DFT results

| compound | space group | theory | remark | result |
|---|---|---|---|---|
| VMnKS₃ | No. 63 | r²SCAN | With all its spins parallel, the crystal lies 169 meV per spin above this order in r2SCAN, which is far more than in the model. So its spins don't follow the model, and none of these values can be relied on | mean spins with what they induce (Mn) 4.36 μB; mean spins with what they induce (V) 1.98 μB |
| PdNi₃Cs₂F₁₂ | No. 166 | r²SCAN+U | - | mean spins with what they induce (Ni) 2 μB |
| GaCrF5 | C2/c | r²SCAN+U | - | mean spins with what they induce (Cr) 4 μB |
| Fe₃SrBa₄O₁₂ | No. 229 | r²SCAN | - | mean spins with what they induce (Fe) 3.56 μB |
| Rh₆RuNi | No. 123 | r²SCAN | - | mean spins with what they induce (Ni) 1.17 μB |
| Fe₂Cs₃F₉ | No. 194 | r²SCAN+U | - | mean spins with what they induce (Fe) 5 μB |
| Cu2FeSnSe4 | I-42m | r²SCAN | - | mean spins with what they induce (Fe) 4 μB |
| SrCaCuP₂O₈ | No. 2 | r²SCAN+U | - | mean spins with what they induce (Cu) 1 μB |
| Ag₄Ti | No. 87 | r²SCAN | - | mean spins with what they induce (Ti) 1.04 μB |
| Ga₂Co₂YLa | No. 164 | r²SCAN | - | mean spins with what they induce (Co) 1.21 μB |
| MnBe₂F₆ | No. 15 | r²SCAN+U | - | mean spins with what they induce (Mn) 5 μB |
| SnNa₃Cl₆ | No. 146 | r²SCAN+rVV10 | - | mean spins with what they induce (Sn) 1 μB |
| InAgNi₄ | No. 216 | r²SCAN | - | mean spins with what they induce (Ni) 0.41 μB |
| double perovskite RuLa₂LiO₆ | - | r²SCAN | - | mean spins with what they induce (Ru) 3 μB |
| CrSiF₆·4H₂O | No. 14 | r²SCAN+U+rVV10 | - | mean spins with what they induce (Cr) 4 μB |
| InScY₂ | No. 11 | r²SCAN | - | mean spins with what they induce (Sc) 0.34 μB |
| GaCoLi₂F₈ | No. 65 | r²SCAN+U | - | mean spins with what they induce (Co) 4 μB |
| SrVO3 | I4/mcm | r²SCAN+U | - | mean spins with what they induce (V) 1 μB |
| CoAt₂ | No. 122 | r²SCAN | - | mean spins with what they induce (Co) 2.84 μB |
| NbSiO₄ | No. 141 | r²SCAN | - | mean spins with what they induce (Nb) 1 μB |
| Sr3NiPtO6 | R-3c | r²SCAN+U | - | mean spins with what they induce (Ni) 2 μB |
| MgMn2(BO3)2 | R-3 | r²SCAN+U | - | mean spins with what they induce (Mn) 5 μB |
| cubanite (Fe₂CuS₃) | - | r²SCAN | - | mean spins with what they induce (Fe) 3.84 μB |
| Cu(NO3)2 | P-1 | r²SCAN+U+rVV10 | - | mean spins with what they induce (Cu) 1 μB |
| FeCoF₅ | No. 71 | r²SCAN+U | - | mean spins with what they induce (Co) 3 μB; mean spins with what they induce (Fe) 5 μB |
| IrCoAcO₆ | No. 149 | r²SCAN+U | - | mean spins with what they induce (Ir) 3 μB |
| FeCuK₂Cl₆ | No. 225 | r²SCAN+U | - | mean spins with what they induce (Fe) 5 μB |
| VLaO₃ | No. 74 | r²SCAN | - | mean spins with what they induce (V) 1.95 μB |
| AlCoLa₄ | No. 216 | r²SCAN | - | mean spins with what they induce (Co) 0.68 μB |
| YSc2Ir | Pnma | r²SCAN | - | mean spins with what they induce (Sc) 0.14 μB |
| MnGeOTe | No. 11 | r²SCAN | - | mean spins with what they induce (Mn) 4.72 μB |
| InAuNi₄ | No. 216 | r²SCAN | - | mean spins with what they induce (Ni) 0.39 μB |